DFT results

Calculations on orthorhombic LaFe5P3 [Cmcm] with r2SCAN meta-GGA yield a net moment of 1.38 μB/atom.
With r2SCAN meta-GGA, we obtain for AlHf3N5 [Cmcm] a net moment of 0.00 μB/atom.
Calculations on Zr2Mn5Sn3 [P4/nmm] with r2SCAN meta-GGA (remark: the magnetic order is undecided) yield a net moment of 0.69 μB/atom.
Calculations on orthorhombic MgAl2SiO6 [P2_12_12_1] with r2SCAN meta-GGA yield a net moment of 0.00 μB/atom.
Calculations on tetragonal BaMnNi3ZnInGeAs [P4/nmm] with r2SCAN meta-GGA yield a net moment of 0.00 μB/atom.
With r²SCAN+rVV10, we obtain for Ti2Au5As2 [Pmc21] a net moment of 0.00 μB/atom.
Calculations on monoclinic MnRhO2(SeO3) [P2_1/c] with HSE06+D3 yield a net moment of 0.50 μB/atom.
With r²SCAN+U, we obtain for orthorhombic Sr3VO5 [Imma] (remark: the magnetic order is undecided) a net moment of 0.11 μB/atom.
Calculations on monoclinic RbBe(BF4)F2 [Pm] with r2SCAN meta-GGA yield a net moment of 0.00 μB/atom.
Calculations on HfCuAg2 [P4] with r2SCAN meta-GGA (remark: the magnetic order is undecided) yield a net moment of 0.02 μB/atom.
Calculations on tetragonal Cr6B [P4/mmm] with r2SCAN meta-GGA yield a net moment of 0.38 μB/atom.
With r²SCAN+rVV10, we obtain for MgZnGe2As3P [P1] a net moment of 0.00 μB/atom.
With r²SCAN+rVV10, we obtain for monoclinic Hg4SiO4 [C2/m] a net moment of 0.00 μB/atom.
Calculations on monoclinic Pb2F3 [Pm] with r²SCAN+rVV10 yield a net moment of 0.00 μB/atom.
Calculations on trigonal NaCuCoSe2 [P3m1] with r2SCAN meta-GGA yield a net moment of 0.00 μB/atom.
With r²SCAN+U, we obtain for cubic CrV3O6 [Ia-3] (remark: the magnetic order is undecided) a net moment of 0.00 μB/atom.
Calculations on Zn2In2NbN5 [Pna21] with r2SCAN meta-GGA yield a net moment of 0.00 μB/atom.
Calculations on monoclinic Bi2SO5 [C2] with r²SCAN+rVV10 yield a net moment of 0.00 μB/atom.
With r²SCAN+rVV10, we obtain for orthorhombic Rb2PdSe2 [Immm] a net moment of 0.00 μB/atom.
Calculations on monoclinic YCo3Ti2N4 [P2/m] with r2SCAN meta-GGA (remark: the magnetic order is undecided) yield a net moment of 0.57 μB/atom.
Calculations on monoclinic Sr6CaTa4V2O21 [C2] with r2SCAN meta-GGA yield a net moment of 0.00 μB/atom.
Calculations on Al2CO5 [P-1] with HSE06+D3 yield a net moment of 0.00 μB/atom.
With r2SCAN meta-GGA, we obtain for hexagonal DyMn2Co3 [P6_3mc] (remark: 4f moments left out; the magnetic order is undecided) a net moment of 0.68 μB/atom.
With r²SCAN+rVV10, we obtain for trigonal ScHf(CN2)2N [P3c1] a net moment of 0.00 μB/atom.
With r²SCAN+U, we obtain for triclinic PtTiF4 [P-1] (remark: the magnetic order is undecided) a net moment of 0.01 μB/atom.
Calculations on trigonal MgNi5As4 [P-3m1] with r²SCAN+rVV10 yield a net moment of 0.00 μB/atom.
With r2SCAN meta-GGA, we obtain for WFeSi2 [Pbam] a net moment of 0.00 μB/atom.
With r2SCAN meta-GGA, we obtain for tetragonal LaTaReO6 [P-4n2] a net moment of 0.00 μB/atom.
Calculations on monoclinic Gd5Ru2O12 [C2/m] with r2SCAN meta-GGA yield a net moment of 0.00 μB/atom.
Calculations on Mn5CoGe2 [Amm2] with r2SCAN meta-GGA yield a net moment of 1.53 μB/atom.
With r²SCAN+rVV10, we obtain for triclinic GeV2Se5 [P-1] (remark: the magnetic order is undecided) a net moment of 0.22 μB/atom.
With r²SCAN+U, we obtain for hexagonal Mn2Mo3O8 [P6_3mc] a net moment of 0.00 μB/atom.